Computed values

- Cs2AgAsSe4 in Fddd, share: 18: r2SCAN0 with 18% exact exchange r²SCAN0 bandgap (18% Hartree–Fock exchange) 2.16 eV